Calculated properties

Compound; Space group; Method; Remark; Result
CsRbSb2Zn2; P-3m1; hybrid DFT (HSE06); doubtful: it includes the strain energy of another functional's geometry; energy of formation -0.5 eV/atom
Cu3Pd; Pmm2; HISS; -; "density of states within about 0.2 eV of the Fermi level 0.219 states/eV per atom; mean Fermi velocity 9.892 10⁵ m/s"
Ba2LaNdN2; P4mm; HSE12; doubtful: it includes the strain energy of another functional's geometry; energy of mixing from BaLaN and BaNdN in the P4/nmm structure -12.67 meV/atom
SSe2Sn5Te2; I4mm; DFT (PBEsol); -; energy of formation -0.4 eV/atom